Calculated properties

Mn3FeNi2 in P4/mmm by r²SCAN (remark: doubtful: it relaxed to a cell whose proportions differ from the given one's by over 8%) → elastic constant C13 109.4 GPa, elastic constant C33 146.1 GPa, elastic constant C44 137.7 GPa, largest spin moment on one atom 3.769 μB, Poisson's ratio (Hill average) 0.245
Cd2ZnS2Te in P3m1 by PBEsol → elastic constant C13 38.38 GPa, elastic constant C33 95.58 GPa, elastic constant C44 16.08 GPa, Poisson's ratio (Hill average) 0.346
CoPt5Cu4 in P4/mmm by PBEsol → elastic constant C13 197.8 GPa, elastic constant C33 264.9 GPa, elastic constant C44 109.9 GPa, largest spin moment on one atom 1.987 μB, Poisson's ratio (Hill average) 0.340, longitudinal speed of sound in a polycrystal 4.595 km/s
CrNi5 in P4/mmm by PBEsol → elastic constant C13 193.9 GPa, elastic constant C33 337.5 GPa, elastic constant C44 155.7 GPa, largest spin moment on one atom 0.658 μB, Poisson's ratio (Hill average) 0.302, longitudinal speed of sound in a polycrystal 6.515 km/s
MnNi3Ga2 in P-3m1 by r²SCAN → elastic constant C13 85.95 GPa, elastic constant C33 297.7 GPa, elastic constant C44 39.45 GPa, largest spin moment on one atom 3.804 μB, Poisson's ratio (Hill average) 0.381, longitudinal speed of sound in a polycrystal 5.046 km/s
Cs2CuAuCl6 in I4/mmm by PBEsol → elastic constant C13 7.14 GPa, elastic constant C33 31.94 GPa, elastic constant C44 8.04 GPa, Poisson's ratio (Hill average) 0.271, longitudinal speed of sound in a polycrystal 2.551 km/s, transverse speed of sound in a polycrystal 1.430 km/s
ScHfN2 in R-3m by PBEsol → elastic constant C13 131.1 GPa, elastic constant C33 464.7 GPa, elastic constant C44 192.9 GPa, Poisson's ratio (Hill average) 0.199, longitudinal speed of sound in a polycrystal 7.278 km/s, transverse speed of sound in a polycrystal 4.464 km/s
Y2SiSe in R-3m by PBEsol → elastic constant C13 52.78 GPa, elastic constant C33 121.0 GPa, elastic constant C44 64.93 GPa, Poisson's ratio (Hill average) 0.259, longitudinal speed of sound in a polycrystal 5.092 km/s, transverse speed of sound in a polycrystal 2.903 km/s
MgCd3Se3Te in P3m1 by PBEsol → elastic constant C13 33.44 GPa, elastic constant C33 72.27 GPa, elastic constant C44 11.89 GPa, Poisson's ratio (Hill average) 0.364, longitudinal speed of sound in a polycrystal 3.561 km/s, transverse speed of sound in a polycrystal 1.648 km/s
Rb2PdH2 in I4/mmm by PBEsol → elastic constant C13 6.92 GPa, elastic constant C33 32.95 GPa, elastic constant C44 4.87 GPa, Poisson's ratio (Hill average) 0.283, longitudinal speed of sound in a polycrystal 2.592 km/s, transverse speed of sound in a polycrystal 1.427 km/s
In2Se5 in I4/m by PBEsol → elastic constant C13 11.37 GPa, elastic constant C33 78.38 GPa, elastic constant C44 10.67 GPa, Poisson's ratio (Hill average) 0.216, longitudinal speed of sound in a polycrystal 2.864 km/s, transverse speed of sound in a polycrystal 1.724 km/s
InAl2P2As in P6_3mc by PBEsol → elastic constant C13 39.83 GPa, elastic constant C33 151.4 GPa, elastic constant C44 29.42 GPa, Poisson's ratio (Hill average) 0.289, Vickers hardness (empirical estimate) 5.515 GPa, longitudinal speed of sound in a polycrystal 5.753 km/s
W2Ir3Co3 in P-6m2 by PBEsol → elastic constant C13 196.8 GPa, elastic constant C33 623.5 GPa, elastic constant C44 151.7 GPa, largest spin moment on one atom 0.532 μB, Poisson's ratio (Hill average) 0.276
SrAuAg2 in R3m by LDA → elastic constant C13 30.80 GPa, elastic constant C33 77.39 GPa, elastic constant C44 22.30 GPa, Poisson's ratio (Hill average) 0.310, longitudinal speed of sound in a polycrystal 3.310 km/s, transverse speed of sound in a polycrystal 1.736 km/s
VRuTe3 in R-3 by r²SCAN → elastic constant C13 40.40 GPa, elastic constant C33 70.45 GPa, elastic constant C44 42.04 GPa, highest zone-centre vibration of the computed cell 226.2 cm⁻¹, largest spin moment on one atom 2.303 μB, Poisson's ratio (Hill average) 0.301
TaIrNiZn in I-4m2 by PBEsol → elastic constant C13 210.8 GPa, elastic constant C33 365.4 GPa, elastic constant C44 108.1 GPa, Poisson's ratio (Hill average) 0.364
Ru3Co2Ni2 in R-3m by PBEsol → elastic constant C13 128.2 GPa, elastic constant C33 503.6 GPa, elastic constant C44 134.4 GPa, largest spin moment on one atom 0.944 μB, Poisson's ratio (Hill average) 0.264, longitudinal speed of sound in a polycrystal 6.527 km/s
TiWP2 in P-3m1 by PBEsol → elastic constant C13 162.7 GPa, elastic constant C33 393.4 GPa, elastic constant C44 227.1 GPa, Poisson's ratio (Hill average) 0.225, longitudinal speed of sound in a polycrystal 6.649 km/s, transverse speed of sound in a polycrystal 3.961 km/s
FeCo4Ga5 in P4/mmm by PBEsol → elastic constant C13 156.6 GPa, elastic constant C33 290.6 GPa, elastic constant C44 124.5 GPa, largest spin moment on one atom 0.202 μB, Poisson's ratio (Hill average) 0.299, longitudinal speed of sound in a polycrystal 5.931 km/s
CrPd2Ag in P4/mmm by r²SCAN → elastic constant C13 125.7 GPa, elastic constant C33 182.8 GPa, elastic constant C44 84.80 GPa, largest spin moment on one atom 3.683 μB, Poisson's ratio (Hill average) 0.325, longitudinal speed of sound in a polycrystal 4.631 km/s
Ba2LaAu in P4mm by PBEsol → elastic constant C13 8.88 GPa, elastic constant C33 25.49 GPa, elastic constant C44 8.50 GPa, Poisson's ratio (Hill average) 0.260, longitudinal speed of sound in a polycrystal 2.270 km/s, transverse speed of sound in a polycrystal 1.292 km/s
Nb4VSn2 in R-3m by PBEsol → elastic constant C13 86.70 GPa, elastic constant C33 297.9 GPa, elastic constant C44 56.94 GPa, largest spin moment on one atom 0.841 μB, Poisson's ratio (Hill average) 0.313, longitudinal speed of sound in a polycrystal 5.309 km/s
In4Se3S in P3m1 by rev-vdW-DF2 → elastic constant C13 13.08 GPa, elastic constant C33 32.04 GPa, elastic constant C44 9.71 GPa, Poisson's ratio (Hill average) 0.271
YFe4As2 in P4_2/mnm by PBEsol → elastic constant C13 130.2 GPa, elastic constant C33 250.3 GPa, elastic constant C44 112.1 GPa, largest spin moment on one atom 0.653 μB, Poisson's ratio (Hill average) 0.297, longitudinal speed of sound in a polycrystal 5.937 km/s